Computed values

compound; symmetry; theory; remark; result
Rb2TiP2; Ibam; r²SCAN+rVV10; -; "distance to the convex hull 0.0 meV/atom; cohesive energy of the solid 3.54 eV per atom; crystallographic density Dx 2.98 g/cc"
La6FeCl11; C2/m; r²SCAN+rVV10; -; "distance to the convex hull 0.0 meV/atom; cohesive energy of the solid 4.84 eV per atom; crystallographic density Dx 4.30 g/cc"
TmScGe2O7; C2; DFT (r2SCAN); 4f levels left out; "distance to the convex hull 15 meV/atom; crystallographic density Dx 5.51 g/cc"
RbCoAsF6; P1; r²SCAN+U; -; "distance to the convex hull 114 meV/atom; crystallographic density Dx 3.47 g/cc"